First-principles data

When Ta on the Al site in B3 aluminium phosphide (+2 charge state, 1 × 10²⁰ defects per cm³, excluding phonon scattering by free carriers) is calculated with HSE06 (partly with r2SCAN force constants) + T-matrix and Boltzmann transport (remark: the same calculation in r2SCAN missed its lab check on dopants that give free carriers; the defect's scattering is probably a little low; from a small supercell, whose images affect the defect strongly), the average rate of phonon scattering by defects at 1 THz is 1.8 ns⁻¹, the average rate of phonon scattering by defects at 1.5 THz is 18 ns⁻¹, the average rate of phonon scattering by defects at 2 THz is 250 ns⁻¹, the average rate of phonon scattering by defects at 3 THz is 140 ns⁻¹, the average rate of phonon scattering by defects at 4 THz is 120 ns⁻¹ and the average rate of phonon scattering by defects at 6 THz is 110 ns⁻¹. When Pt in an interstitial position in 4H-silicon carbide in P6$_{3}$mc (polytype 4H, charge state 0, defect conc. 1E20/cm³) is calculated with r2SCAN + T-matrix and Boltzmann transport (remark: this method missed its lab check), the average rate of phonon scattering by defects at 2 THz is 12 ns⁻¹, the average rate of phonon scattering by defects at 3 THz is 740 ns⁻¹, the average rate of phonon scattering by defects at 4 THz is 210 ns⁻¹, the average rate of phonon scattering by defects at 6 THz is 160 ns⁻¹, the average rate of phonon scattering by defects at 8 THz is 170 ns⁻¹ and the average rate of phonon scattering by defects at 12 THz is 140 ns⁻¹.